Q: What does r2SCAN+rVV10 give for the reaction Mo(NtBu)2(NMe2)2 → Mo(NtBu)2(NMe2)* + NMe2* (Mo(NtBu)2(NMe2)2 = bis(tert-butylimido)bis(dimethylamido)molybdenum) at a full inhibitor layer of aniline (bound by aniline → C6H6N* + ½ H2; 2.0 per nm²) on bare (110) face of tungsten (1.48 nm² cell) (remark: an unconfirmed saddle)?
A: The reacting Mo-N distance at the transition state is 2.87 Å, the reacting Mo-W distance at the transition state is 3.59 Å and the reacting N-W distance at the transition state is 2.16 Å.

Q: What does r2SCAN+rVV10 give for the reaction N-H* + MoOF4 → N-MoOF3* + HF at a full inhibitor layer of acetic acid (bound by AcOH + NH2* → C2H3O2* + NH3; 4.3 per nm²), less one molecule per cell, on amorphous Si3N4 with 4.3 NH2 and 4.3 NH per nm² (1.16 nm² cell) (remark: one patch of a glass that a learned potential made; the slab has a lower form)?
A: The reacting Mo-N distance at the transition state is 2.01 Å, the reacting N-H distance at the transition state (shorter of two) is 1.32 Å, the reacting N-H distance at the transition state (longer of two) is 3.00 Å, the reacting Mo-F distance at the transition state is 2.29 Å and the reacting H-F distance at the transition state is 1.13 Å.

Q: What does r2SCAN+rVV10 give for the reaction [C6H17N2Si]* + Mo(MeCp)(CO)2(NO) → [C6H17N2Si]Mo(MeCp)(CO)(NO)* + CO (Mo(MeCp)(CO)2(NO) = dicarbonyl(methylcyclopentadienyl)(nitrosyl)molybdenum) at a full inhibitor layer of bis(dimethylamino)dimethylsilane (bound by SiMe2(NMe2)2 → SiC6H17N2* + ½ H2; 2.0 per nm²) on bare (110) face of molybdenum (1.54 nm² cell) (remark: an unconfirmed saddle)?
A: The reacting Mo-N distance at the transition state is 2.37 Å and the reacting Mo-C distance at the transition state is 2.32 Å.

Task: estimate the r2SCAN+rVV10 result for the reaction [C2H2N3]* + Mo(CO)6 → [C2H2N3]Mo(CO)5* + CO at a full inhibitor layer of 1,2,4-triazole (bound by triazole + OH* → C2H2N3* + H2O; 2.7 per nm²) on amorphous Al2O3 with 7.2 OH per nm² (1.11 nm² cell) (remark: an unconfirmed saddle; one patch of a glass that a learned potential made; the slab has a lower form).
Answer: reacting Mo-N distance at the transition state 2.82 Å and reacting Mo-C distance at the transition state 2.77 Å